Calculated properties

Calculations on a cadmium-on-silver antisite defect (CdAg) in CdCuAgSiSe4 (space group I-4) (at the defect's most favorable μ limit) with r²SCAN with HSE06 band edges yield a formation energy ΔE_f with the Fermi level at the center of the bandgap of 0.29 eV.

With r²SCAN with HSE06 band edges, we obtain for interstitial hydrogen (H_i) in disilver trioxide (space group Fdd2) (chemical potentials set by the host's decomposition products) a formation energy ΔE_f with the Fermi level at the center of the bandgap of -0.34 eV.